- orthorhombic HfGeS3 (Pnma, orthorhombic), (100) slab: r²SCAN+rVV10 surface energy 0.26 J/m²
- tetragonal ordered In0.875Ga0.125Sb (P-4m2, tetragonal), (100) slab: r²SCAN+rVV10 semilocal electron affinity 4.28 eV, semilocal ionisation energy 4.62 eV
- monoclinic NaHgGe (P2_1/c, monoclinic), (010) slab: DFT (r2SCAN) surface energy 0.47 J/m²
- cubic Rh3Ge7 (Im-3m, cubic): DFT (r2SCAN) density 8.30 g/cm³, energy above competing phases 75 meV/atom, cohesive energy 4.60 eV/atom, states at Fermi level 0.24 per eV per atom
- Lu2Hf2O7 (C2/m): DD-r²SCANH with spin-orbit coupling excess of the least direct gap over the band gap by DD-r2SCANH 0.20 eV
- Mg4PdAl3Cr4S16 (P2/m): hybrid DFT (HSE06) net magnetic moment 0.00 μB per atom
- rhombohedral CaHf(BO3)2 (R-3, rhombohedral): DFT (r2SCAN) shear modulus 62 GPa, Young's modulus 159 GPa
- hexagonal HfRuGa (P-62m, hexagonal), (11-21) slab: the study of adsorption in HSE06+D4 (starting from r²SCAN's structures) (remark: on one of two sides that nearly tie) adsorption energy of H by HSE06+D4 -1.21 eV
- Cu8In7RhSe8S8 (C2), (041) surface: DFT (r2SCAN) surface energy 0.49 J/m²
- monoclinic Ca3CuAg (P2_1/m, monoclinic): DFT (r2SCAN) density 3.47 g/cm³, energy above competing phases 13 meV/atom, cohesive energy 2.77 eV/atom, states at Fermi level 0.62 per eV per atom
- Pr2InGe2 (P4/mbm), (301) surface: DFT (r2SCAN) surface energy 0.93 J/m²
- α-AlF3 (R-3c): hybrid DFT (HSE06) calculated least direct gap 10.71 eV [experiment: band gap = 11.0 eV (approximate value)]
- hexagonal Rb6CdO4 (P6_3mc, hexagonal), N_O: the study of a defect (r²SCAN+rVV10, against HSE06's band edges) defect's formation energy in mid-gap, under the growth that favours it 2.60 eV
- rhombohedral Ti2CN (R-3m, rhombohedral): DFT (r2SCAN) surface energy of the lowest termination of the easiest face at the N-rich limit 1.57 J/m², work function of the lowest termination of the easiest face at the N-rich limit 3.41 eV
- Mo2BeB (Amm2), (102) surface: DFT (r2SCAN) surface energy 3.49 J/m²
- TiWNi6 (P4/mmm): DFT (r2SCAN) formation energy -0.24 eV per atom